{"compound": "AgTlInAlF6", "space_group": "F-43m", "method": "LAK", "remark": "doubtful: the cell and its end members may not have kept one structure", "AgTl2AlF6–AgIn2AlF6 mixing energy (Fm-3m endmembers as reference) [meV/atom]": -0.275}